Q: What does r²SCAN+rVV10 give for a gain peak (mostly the antisymmetric C-H stretch of CH3 bonded to O; the lower in wavenumber of 2 such) in the infrared difference spectrum (after less before, reacting groups only, field normal to the surface, 20 cm-1 line width) of the step Si-H* + SiPh(OMe)3 → Si-SiPh(OMe)2* + MeOH on Si(100)-(2×1), with one H on each dimer atom (1.2 nm² cell) (remark: the product may have lower forms)?
A: The harmonic wavenumber is 3045 cm-1.